DFT results

Formula  Space group  Case  Method  Remark  Result
alpha-GaN  -  rhenium replacing gallium (ReGa), net magnetization 1 μB (q = +1), 0 μB (q = 0)  HSE06 + one-dimensional multiphonon theory  other routes probably dominate; such values missed their lab check badly, and real capture can be far faster  direct non-radiative multiphonon capture cross-section for electrons at 300 K, defect initially in charge state +1 9.4e-19 cm²; direct non-radiative multiphonon capture cross-section for electrons at 150 K, defect initially in charge state +1 2.1e-18 cm²; direct non-radiative multiphonon capture cross-section for electrons at 450 K, defect initially in charge state +1 5.7e-19 cm²; electron capture coefficient C_n at 300 K by direct multiphonon capture, initial charge state +1 2.5e-11 cm³/s; thermal activation energy of σ_n near 300 K, electron capture at q = +1 -0.03 eV
reaction Pt(MeCp)(CH3)3* → Pt(cyclo[C(CH2)CHCHCHCH])(CH3)3* + H* on Si-terminated PtSi(011) (axes b < a < c)  -  -  harmonic transition-state theory on RPBE//rev-vdW-DF2  -  base-10 logarithm of the forward reaction rate constant in s⁻¹ at 200 °C 5.3; base-10 logarithm of the forward reaction rate constant in s⁻¹ at 300 °C 6.6; base-10 logarithm of the forward reaction rate constant in s⁻¹ at 400 °C 7.5; log10 of the reaction probability per incident gas molecule at 300 °C -12.7
ZnO (P63mc) with Ga on 2.78% of the Zn sites (1.2×10²¹ cm⁻³)  -  periodic array of neutral dopants, at the undoped r2SCAN lattice  r2SCAN  not checked against measurements  mean Δa/a_0 (free cell) 0.105 %; relative c-axis expansion expected on cell optimization 0.194 %; strain normal to the c axis if the cell were allowed to relax 0.061 %; ratio of linear lattice strain to dopant concentration, ε/N 0.90 Å³; calculated band gap change due to dopant-induced lattice strain alone -0.006 eV
β-Si3N4(0001) with 6.0 OH and 6.0 NH per nm²  -  ordered monolayer of the silanetriol C4H12O3Si (O-H* + R-Si(OH)3 → O-Si(OH)2R* + H2O, R = butyl)  optB88-vdW on rev-vdW-DF2 geometries  not checked against measurements; the silanes aren't cross-linked; a small difference, which magnifies errors  incremental reaction energy per added molecule (2.00 → 4.00 nm⁻², negative if exothermic) -0.8 eV
bcc Mo(110) / L12 Ni3Si(111) junction  -  stack given from the bottom upwards, 12:4 matched surface cells, coherency strain up to 2.5%, azimuthal misorientation 7° between successive crystals' close-packed rows  PBEsol + Landauer transport  the same calculation in r2SCAN missed its lab check on sharp joins of pure metals; an idealized interface  resistance-area product 5.49 fΩ m²; mean reflection coefficient for electrons arriving from the bottom Mo layer 89.1 %; mean electron reflection probability, upper Ni3Si side 53.9 %; Landauer–Büttiker conductance per unit area 0.1303 ×10¹⁵ S/m²
cleavage of the Si–N bond of the silicon nitride cluster model Si(OH)F2-NHSiH3 by HF in aqueous solution  -  explicit solvation by 3 further H2O, 1 mol dm⁻³ etchant, by an associative mechanism  ωB97M-V/C-PCM//B3LYP-D4  this method missed its lab check; ωB97M-V's Si-N barriers are far below those from measured etch rates  Gibbs energy of activation at 25 °C taken as the largest increase from the reactants or any preceding minimum 41.5 kJ/mol; log10 of the reaction rate per bond in 1/s from the Eyring equation at 25 °C with 1 M etchant 5.5
unsupported (001) nanosheet comprising 8 cationic layers of m-ZrO2 (P21/c)  -  no adsorbates  r2SCAN+rVV10  not checked against measurements  eff. coordination no., cation layer 1 from the surface, avg. of both faces 4.9; eff. coordination no., cation layer 2 from the surface, avg. of both faces 6.3; eff. coordination no., cation layer 3 from the surface, avg. of both faces 6.6; eff. coordination no., cation layer 4 from the surface, avg. of both faces 6.6
gaseous PtCl4⁻  -  doublet, anion of: platinum tetrachloride  ωB97X-D3(BJ)  -  minimum Pt–Cl distance between central atom and ligand 2.231 angstrom; center-to-ligand d_max(Pt–Cl) 2.311 angstrom; smallest ∠(Cl–Pt–Cl) 90 degrees; largest Cl–Pt–Cl bond angle 180 degrees
rock salt-type Al0.67Sc0.33N:Gd (16.7% of cations)  -  fully relaxed, single Al24Sc16Gd8N48 SQS  HSE06 on r2SCAN+rVV10 geometries  the same calculation in r2SCAN+rVV10 missed its lab check  ΔE vs. wurtzite (B4) 160.6 meV per formula unit
W-segregated Mo(110)/TiN(001) coincidence interface  -  one impurity atom per 0.84 nm², near-coincidence match of 12:10 surface cells, in-plane rotation 26.2°, misfit accommodated by straining TiN -1.9% and -4.1%  r2SCAN  not checked against measurements; an idealized interface, with no sites tried inside the TiN; the fracture surfaces are metastable  ΔE_seg^s, bulk Mo substitutional site → Mo fracture surface (negative if segregation is favored) 0.01 eV
wurtzite AlN alloyed with Mg and Si at 8.33% and 8.33% of the cation sites, respectively  -  (0001) film, biaxial strain ε = 0%, one quasi-random cation arrangement in an Al40Mg4Si4N48 cell  LDA  the same calculation in r2SCAN+rVV10 missed its lab check  high-frequency dielectric constant perpendicular to the c axis 4.48; optical dielectric constant along the c-axis 4.72
4H-SiC  P63mc  W on Si's site, in its lowest form at each charge  HSE06  not checked against measurements  relaxation volume (charge state +2, electron reservoir at the VBM) 5.4 Å³; relaxation volume ΔV_rel of the +2 charge state, Fermi energy at the conduction band edge 6.1 Å³; strain derivative of the defect formation energy, dE_f/dε, for biaxial tension in the (001) plane, q = +2, E_F at the VBM -253 meV/%; dE_f/dε (uniaxial stress ∥ [100], tensile ε > 0, q = +2, E_F = E_VBM) -100 meV/%